Simulation summary

aluminum nitride, Ru incorporated on the Al sublattice (RuAl), charge +2, spin 1/2, about Cs symmetry, nucleus: Al with 4 N at 1.87 to 1.96 Å, 3.2 Å from the atom with the most spin
functional: HSE06
remark: the isotropic part lacks core polarization
principal ²⁷Al hyperfine value (smallest in size): 2.03 MHz
principal ²⁷Al hyperfine value (middle in size): 2.69 MHz
principal ²⁷Al hyperfine value (largest in size): 9.75 MHz